Simulation summary

* Ge24Se76 glass: r²SCAN+D3 (remark: a learned potential made the glass) theoretical gap without tail states 1.828 eV
* Ge18Se75Si7 glass: r²SCAN+D3 (remark: a learned potential made the glass) theoretical gap without tail states 1.956 eV
* amorphous As38Sb9Se45.6S7.4: HSE06 (remark: a learned potential made the glass) theoretical gap without tail states 2.105 eV
* As11Ge19Se70 glass: r²SCAN+D3 (remark: a learned potential made the glass) theoretical gap without tail states 1.783 eV
* Ga7Ge33Se42Si18 glass: HSE06 (remark: a learned potential made the glass) theoretical gap without tail states 1.873 eV
* As39S18Se35Si8 glass: HSE06 (remark: a learned potential made the glass) theoretical gap without tail states 2.372 eV
* As19Sb12Se41.4Si9Te18.6 glass: HSE06 (remark: a learned potential made the glass) theoretical gap without tail states 1.915 eV
* As30Sb20Se26.5Te23.5 glass: HSE06 (remark: a learned potential made the glass) theoretical gap without tail states 1.581 eV
* Ge36Se64 glass: HSE06 (remark: a learned potential made the glass) theoretical gap without tail states 2.185 eV
* As36Ge13Te51 glass: HSE06 (remark: a learned potential made the glass) theoretical gap without tail states 1.383 eV
* Ge13Sb5Se10.7Te71.3 glass: HSE06 (remark: a learned potential made the glass) theoretical gap without tail states 1.330 eV
* As31Sb14Te55 glass: r²SCAN+D3 (remark: a learned potential made the glass) theoretical gap without tail states 0.936 eV